Computed values

crystal & space group & theory & density [g/cm³] & energy above competing phases [meV/atom] & states at Fermi level [per eV per atom] \\
\hline
LuTe2 & P-3m1 & rev-vdW-DF2 & 7.39 & 162 & 0.76 \\